DFT results

Ru4Al3B2 in P4/mmm, (100) surface, ending in half a plane of Ru2Al over Al
functional: DFT (r2SCAN)
surface relaxation Δz of the outer Ru atoms (relative to the slab center, outward positive): -0.19 angstrom
surface relaxation Δz of the outer Al atoms (relative to the slab center, outward positive): 0.05 angstrom

tetragonal MgAs4 in P41212, O atom occupying an As lattice site, crystallographic site 8b, atomic coordinates (0.02, 0.9, 0.13)
functional: r²SCAN with HSE06 band edges
number of unpaired spins in charge state +1: 0.00
number of unpaired spins in charge state 0: 1
number of unpaired spins in charge state -1: 0.00

V2O5 in Cc, Ti on V's site, site 4a at 0.2 0.27 0.71, in the growth that favours it most
functional: r²SCAN with HSE06 band edges
formation energy with the Fermi level at midgap: 1.81 eV

Ge3Si13 in P1, interstitial H
functional: hybrid DFT (HSE06)
(1+/1−) transition level above the valence band: 0.70 eV
(1+/1−) transition level below the conduction band: 0.41 eV

(110)-oriented cubic ZrCoBi surface in F-43m, ZrCoBi-terminated, with ZrCoBi beneath, from the bulk band edges
functional: DFT (r2SCAN)
electron affinity χ: 3.08 eV

(100)-oriented orthorhombic Bi2SiO5 surface in Cmc21, terminated by a half layer of O, with Bi beneath, from the bulk band edges
functional: DFT (r2SCAN)
electron affinity χ: 0.66 eV

(10-10)-oriented hexagonal KLiBeF4 surface in P63, LiBeF2-terminated, with F beneath, from the bulk band edges
functional: hybrid DFT (HSE06)
ionization energy: 10.19 eV

tetragonal SrSnO3, Sr monovacancy
functional: hybrid DFT (HSE06)
remark: further charges may be stable
(2+/1−) transition level above the valence band: 0.69 eV
(2+/1−) transition level below the conduction band: 2.78 eV
(1−/2−) double acceptor level above the valence band: 0.82 eV
(1−/2−) double acceptor level below the conduction band: 2.66 eV

cubic ordered Ga0.25Al0.75P in P-43m, Al monovacancy
functional: hybrid DFT (HSE06)
(3+/1+) transition level above the valence band: 0.80 eV
(3+/1+) transition level below the conduction band: 1.52 eV
(1+/1−) transition level above the valence band: 1.22 eV
(1+/1−) transition level below the conduction band: 1.09 eV
(1−/2−) double acceptor level above the valence band: 1.31 eV
(1−/2−) double acceptor level below the conduction band: 1.00 eV

BeSnAsP in I212121, Be vacancy
functional: hybrid DFT (HSE06)
(2+/1+) double donor level above the valence band: 0.30 eV
(2+/1+) double donor level below the conduction band: 1.08 eV
(1−/2−) double acceptor level above the valence band: 0.60 eV
(1−/2−) double acceptor level below the conduction band: 0.78 eV

(100)-oriented tetragonal LaAu3In4 surface in P4/mmm, LaAuIn2-terminated, with Au2In2 beneath and, on the other side, Au2In2-terminated, with LaAuIn2 beneath
functional: DFT (r2SCAN)
average surface formation energy: 0.82 J/m2
directionally averaged mean tensile surface stress f: 1.2 N/m

Sn(S1−xOx)2 (x = 0.372) in P-3m1, random alloy
functional: r²SCAN+rVV10
remark: The cell didn't keep the structure that is given, since its atoms lie 0.36 Å (rms) from their sites, so its values are those of a distorted form
volume: 21.0 Å^3/atom